compound & symmetry & case & functional & remark & result & expt. \\
\hline
YPt2Ge & Pnma & In substituting for Ge, 1 in 8 & vdW-DF-cx & - & electronic density of states near the Fermi level (within about 0.4 eV) 0.351 states/eV per atom & - \\
Ti5MnRh6 & P2/m, #10 & - & DFT-LDA & - & electronic density of states near the Fermi level (within about 0.4 eV) 0.989 states/eV per atom; spin polarization near the Fermi level -10.82 %; maximum atom-resolved spin moment 3.482 μB & - \\
CuInSiSe4 & I-4, #82 & B_{Si}, 1 in every 5 substituted & r²SCAN & - & lattice constant a 5.831 Å; lattice parameter c 10.23 Å; average of the 4 shortest interatomic distances from the doping site 2.078 Å; volume change per atom -1.425 % & - \\
Mn2CoGe & P4/mmm, #123 & V_{Co}^0, 32-atom supercell & r²SCAN & - & electronic density of states near the Fermi level (within about 0.4 eV) 0.604 states/eV per atom; spin polarization near the Fermi level -30.72 %; total spin moment per cell 55.58 μB; maximum atom-resolved spin moment 3.007 μB & - \\
Mg4AgIn5 & P4/mmm, #123 & (110) face, slab thickness = 9.1 Å & HSE & doubtful: it includes the strain energy of another functional's geometry & surface energy per unit area 0.63 J/m2 & - \\
FeCoAl2 & Fm-3m, #225 & (110) face, slab thickness = 6.0 Å & r²SCAN & - & electronic density of states near the Fermi level (within about 0.2 eV) 0.646 states/eV per atom; spin polarization near the Fermi level -38.32 %; maximum atom-resolved spin moment 2.499 μB & - \\
MgCd6ZnSe8 & I-4m2, #119 & - & HSE & doubtful & calculated max. energy gap near E_F 1.762 eV; calculated HOMO-LUMO gap 1.762 eV & - \\
Sc2GaAlN4 & C2/m, #12 & (010) face, slab thickness = 6.1 Å & HISS & - & calculated lowest direct bandgap 3.054 eV & - \\
D019 Ni3In & - & - & DFT-LDA & doubtful: the average over energy may be far from the value at the Fermi level itself, and can even change the other way & spin polarization near the Fermi level -15.53 % & - \\
CrPt & P4/mmm, #123 & - & GGA-PBEsol & - & mean atomic volume 13.2 Å³ per atom & - \\
CdS & P42/mnm, #136 & - & Stillinger-Weber (force field) & - & shear modulus (VRH average) 32.50 GPa; isotropic Young's modulus in the Voigt–Reuss–Hill (VRH) scheme 83.37 GPa; elastic modulus C11 93.26 GPa; elastic modulus C12 55.53 GPa; elastic modulus C13 39.31 GPa; elastic modulus C33 121.0 GPa & CdS (P63mc): Young's modulus = 42 GPa; CdS (hexagonal, P63mc): shear modulus = 15 GPa (293 K, polycrystal average from single-crystal data) \\
MgHfPt14 & P4/mmm & - & optB88-vdW & - & electronic density of states near the Fermi level (within about 0.4 eV) 1.088 states/eV per atom & - \\
alpha-SrSiO3 & C2/c, #15 & Na_{Sr} (site 2 of 2), 1 in every 6 substituted & GAM & - & total spin moment per cell 0.999 μB; maximum atom-resolved spin moment 0.105 μB & - \\
B4NP2As & Cm, #8 & (010) face, slab thickness = 6.1 Å & HSE & doubtful: it includes the strain energy of another functional's geometry & surface energy per unit area 0.49 J/m2 & - \\
wurtzite-stannite MgCu2SiS4 & - & Ga_{Mg}, 1 in every 4 substituted & DD-r2SCANH & - & calculated HOMO-LUMO gap 1.148 eV; total spin moment per cell 1 μB; maximum atom-resolved spin moment 0.266 μB & - \\
MgInVCl6 & P312, #149 & (11-20) face, slab thickness = 12.6 Å & mBEEF & doubtful: it includes the strain energy of another functional's geometry & surface energy per unit area 0.10 J/m2 & - \\